Q: What does r²SCAN give for the dilute limit of Hf doping in Sc4SeS2 (R-3m) (remark: it replaces Sc; with a chemical potential of 0.0 eV for the replaced atom)?
A: The heat of solution with respect to the pure elemental solute is 0.68 eV.

Q: What does r²SCAN give for a dilute Cu solute in layered perovskite Sr2RuO4 (I4/mmm) (remark: it replaces Ru; with a chemical potential of -0.86 eV for the replaced atom)?
A: The heat of solution with respect to the pure elemental solute is -0.07 eV.